{"compound": "ferroelectric Pca2_1 Hf₀.₅Zr₀.₅O₂(001) film sandwiched between O-terminated IrO₂(100) electrodes under short-circuit conditions", "system": "8 cation planes thick, ordered alloy, rutile IrO2 strained to fit the film, abrupt single-domain model, polarization counted from cubic fluorite, with 1/2 O added and 1/2 H added for each outermost cation at its top interface, polarized toward the top interface", "method": "spin-polarized r2SCAN+rVV10 on geometries relaxed without spin", "remark": "not checked against measurements; the reference film became distorted at an interface; includes any change in the interface's reconstruction", "energy change from the stoichiometric interface (relative to O2 and H2 at 0 K, uncorrected) [eV per OH added]": -2.26}
{"compound": "a shorted capacitor of polar (Pca21) ZrO2 (111) between Ru(0001) electrodes", "system": "6 cation planes thick, hcp Ru strained to fit the film, abrupt single-domain model, polarization counted from cubic fluorite, with 1/2 O added and 1/2 H added for each outermost cation at its top interface, polarized toward the top interface", "method": "LDA on r2SCAN+rVV10 geometries", "remark": "not checked against measurements; includes any change in the interface's reconstruction", "energy change from the stoichiometric interface (relative to O2 and H2 at 0 K, uncorrected) [eV per OH added]": -3.88}